Calculated properties

ferroelectric orthorhombic HfO2, complex of F on the O site and Al on the Hf site, charge -1, spin 1/2, on the O site with 3 Hf at a mean 2.10 Å, about C1 symmetry, nucleus: F with 1 Al at 1.94 Å and 2 Hf at 2.40 to 2.47 Å, part of the defect, 2.47 Å from the atom with the most spin by DFT-HSE06 (remark: this charge is never the stable one; the electron may be partly the host's own) -> atomic spin population (Voronoi partitioning) 0.067 electrons, s-orbital spin population in the atom's PAW sphere 0.002 electrons, p-projected spin magnetization within the atom's PAW sphere 0.010 electrons